Computed values

Formula & Space group & Method & Result \\
\hline
CeO$_6$U$_2$ & I4/mmm, No. 139 & r2SCAN+U & mean atomic volume 13.6 Å³ per atom \\
Cl$_6$CrMn$_2$ & Pnnm, No. 58 & r2SCAN+U & crystallographic density D$_x$ 3.05 g/cm3 \\
FHgSbSr & P4/nmm, No. 129 & r²SCAN & E$_{form}$ -1.82 eV per atom \\
Ba2V5O9 & P4/mmm & GGA-PBE & magnetic moment per atom 0.00 μB per atom \\
CaIn$_2$NaRh$_2$ & P2$_1$/m, No. 11 & r²SCAN & crystallographic density D$_x$ 6.43 g/cm3; energy above the lowest-energy combination of other phases 91 meV atom⁻¹; cohesive energy 3.53 eV per atom; total DOS at the Fermi energy 0.36 per eV per atom \\
CoCsH$_8$ & I$\bar{4}$m2, No. 119 & r²SCAN & E$_{form}$ -0.05 eV per atom \\
Ca$_2$FeO$_6$Sb & R3, No. 146 & r2SCAN+U & E$_{form}$ -2.45 eV per atom \\
HgO$_6$Ra$_2$W & Fm$\bar{3}$m, No. 225 & r2SCANh & calculated band-gap energy 3.43 eV \\